{"formula": "melt-quenched amorphous Ta0.58La0.42O2.08", "xc": "r²SCAN+rVV10", "remark": "a learned potential made the glass; this method failed its lab check; its conductivities tend to be low", "Allen-Feldman thermal conductivity (600 K) [W/(m K)]": 0.793}
{"formula": "melt-quenched amorphous Zn0.64Sn0.31In0.05O1.335", "xc": "r²SCAN+rVV10", "remark": "a learned potential made the glass; this method failed its lab check; its conductivities tend to be low", "Allen-Feldman thermal conductivity (600 K) [W/(m K)]": 0.894}
{"formula": "amorphous Sn52Si26Zn22 oxide", "xc": "r²SCAN+rVV10", "remark": "a learned potential made the glass; this method failed its lab check; its conductivities tend to be low", "Allen-Feldman thermal conductivity (100 K) [W/(m K)]": 0.389, "Allen-Feldman thermal conductivity (150 K) [W/(m K)]": 0.506, "Allen-Feldman thermal conductivity (200 K) [W/(m K)]": 0.583, "Allen-Feldman thermal conductivity (250 K) [W/(m K)]": 0.636, "Allen-Feldman thermal conductivity (400 K) [W/(m K)]": 0.721, "Allen-Feldman thermal conductivity (500 K) [W/(m K)]": 0.747}
{"formula": "melt-quenched amorphous Ti0.63Nb0.3Ta0.07O2.185", "xc": "r²SCAN+rVV10", "remark": "a learned potential made the glass; this method failed its lab check; its conductivities tend to be low", "Allen-Feldman thermal conductivity (100 K) [W/(m K)]": 0.481, "Allen-Feldman thermal conductivity (150 K) [W/(m K)]": 0.693, "Allen-Feldman thermal conductivity (200 K) [W/(m K)]": 0.848, "Allen-Feldman thermal conductivity (250 K) [W/(m K)]": 0.959, "Allen-Feldman thermal conductivity (400 K) [W/(m K)]": 1.14, "Allen-Feldman thermal conductivity (500 K) [W/(m K)]": 1.20}
{"formula": "a-Si-Ti-O (cation ratio Si:Ti = 93:7)", "xc": "r²SCAN+rVV10", "remark": "a learned potential made the glass; the cells have voids; this method failed its lab check; its conductivities tend to be low", "Allen-Feldman thermal conductivity (600 K) [W/(m K)]": 1.11}
{"formula": "amorphous Sn71Zn22Ga7 oxide", "xc": "r²SCAN+rVV10", "remark": "a learned potential made the glass; this method failed its lab check; its conductivities tend to be low", "Allen-Feldman thermal conductivity (600 K) [W/(m K)]": 0.906}
{"formula": "melt-quenched amorphous Hf0.94Y0.06O1.97", "xc": "r²SCAN+rVV10", "remark": "a learned potential made the glass; this method failed its lab check; its conductivities tend to be low", "Allen-Feldman thermal conductivity (600 K) [W/(m K)]": 0.989}
{"formula": "melt-quenched amorphous Si0.41Al0.38Ca0.21O1.6", "xc": "r²SCAN+rVV10", "remark": "a learned potential made the glass; this method failed its lab check; its conductivities tend to be low", "Allen-Feldman thermal conductivity (100 K) [W/(m K)]": 0.468, "Allen-Feldman thermal conductivity (150 K) [W/(m K)]": 0.665, "Allen-Feldman thermal conductivity (200 K) [W/(m K)]": 0.801, "Allen-Feldman thermal conductivity (250 K) [W/(m K)]": 0.898, "Allen-Feldman thermal conductivity (400 K) [W/(m K)]": 1.06, "Allen-Feldman thermal conductivity (500 K) [W/(m K)]": 1.12}
{"formula": "melt-quenched amorphous N0.39H0.31Si0.3 (ρ = 2.412 g/cm³)", "xc": "r²SCAN+rVV10", "remark": "a learned potential made the glass; this method failed its lab check; its conductivities tend to be low", "Allen-Feldman thermal conductivity (600 K) [W/(m K)]": 1.16}
{"formula": "amorphous Ge29Sb20Te51", "xc": "r²SCAN+rVV10", "remark": "a learned potential made the glass; this method failed its lab check; its conductivities tend to be low", "Allen-Feldman thermal conductivity (100 K) [W/(m K)]": 0.145, "Allen-Feldman thermal conductivity (150 K) [W/(m K)]": 0.151, "Allen-Feldman thermal conductivity (200 K) [W/(m K)]": 0.153, "Allen-Feldman thermal conductivity (250 K) [W/(m K)]": 0.154, "Allen-Feldman thermal conductivity (400 K) [W/(m K)]": 0.155, "Allen-Feldman thermal conductivity (500 K) [W/(m K)]": 0.156}
{"formula": "amorphous Al70Si30 oxynitride with 50% N", "xc": "r²SCAN+rVV10", "remark": "a learned potential made the glass; this method failed its lab check; its conductivities tend to be low", "Allen-Feldman thermal conductivity (100 K) [W/(m K)]": 0.529, "Allen-Feldman thermal conductivity (150 K) [W/(m K)]": 0.848, "Allen-Feldman thermal conductivity (200 K) [W/(m K)]": 1.09, "Allen-Feldman thermal conductivity (250 K) [W/(m K)]": 1.27, "Allen-Feldman thermal conductivity (400 K) [W/(m K)]": 1.58, "Allen-Feldman thermal conductivity (500 K) [W/(m K)]": 1.68}
{"formula": "melt-quenched amorphous Zr0.36Hf0.35Al0.29O1.855", "xc": "r²SCAN+rVV10", "remark": "a learned potential made the glass; this method failed its lab check; its conductivities tend to be low", "Allen-Feldman thermal conductivity (100 K) [W/(m K)]": 0.410, "Allen-Feldman thermal conductivity (150 K) [W/(m K)]": 0.600, "Allen-Feldman thermal conductivity (200 K) [W/(m K)]": 0.746, "Allen-Feldman thermal conductivity (250 K) [W/(m K)]": 0.855, "Allen-Feldman thermal conductivity (400 K) [W/(m K)]": 1.03, "Allen-Feldman thermal conductivity (500 K) [W/(m K)]": 1.09}
{"formula": "melt-quenched amorphous In0.5Al0.27Sn0.23O1.615", "xc": "r²SCAN+rVV10", "remark": "a learned potential made the glass; this method failed its lab check; its conductivities tend to be low", "Allen-Feldman thermal conductivity (100 K) [W/(m K)]": 0.411, "Allen-Feldman thermal conductivity (150 K) [W/(m K)]": 0.553, "Allen-Feldman thermal conductivity (200 K) [W/(m K)]": 0.655, "Allen-Feldman thermal conductivity (250 K) [W/(m K)]": 0.728, "Allen-Feldman thermal conductivity (400 K) [W/(m K)]": 0.843, "Allen-Feldman thermal conductivity (500 K) [W/(m K)]": 0.878}
{"formula": "amorphous Hf31Zr29La21Ti19 oxide", "xc": "r²SCAN+rVV10", "remark": "a learned potential made the glass; this method failed its lab check; its conductivities tend to be low", "Allen-Feldman thermal conductivity (600 K) [W/(m K)]": 0.991}
{"formula": "amorphous Ge38Ga19Se43", "xc": "r²SCAN+rVV10", "remark": "a learned potential made the glass; this method failed its lab check; its conductivities tend to be low", "Allen-Feldman thermal conductivity (100 K) [W/(m K)]": 0.206, "Allen-Feldman thermal conductivity (150 K) [W/(m K)]": 0.225, "Allen-Feldman thermal conductivity (200 K) [W/(m K)]": 0.233, "Allen-Feldman thermal conductivity (250 K) [W/(m K)]": 0.237, "Allen-Feldman thermal conductivity (400 K) [W/(m K)]": 0.242, "Allen-Feldman thermal conductivity (500 K) [W/(m K)]": 0.243}
{"formula": "melt-quenched amorphous Al0.39Si0.35Ba0.26O1.545", "xc": "r²SCAN+rVV10", "remark": "a learned potential made the glass; this method failed its lab check; its conductivities tend to be low", "Allen-Feldman thermal conductivity (100 K) [W/(m K)]": 0.359, "Allen-Feldman thermal conductivity (150 K) [W/(m K)]": 0.489, "Allen-Feldman thermal conductivity (200 K) [W/(m K)]": 0.580, "Allen-Feldman thermal conductivity (250 K) [W/(m K)]": 0.645, "Allen-Feldman thermal conductivity (400 K) [W/(m K)]": 0.757, "Allen-Feldman thermal conductivity (500 K) [W/(m K)]": 0.795}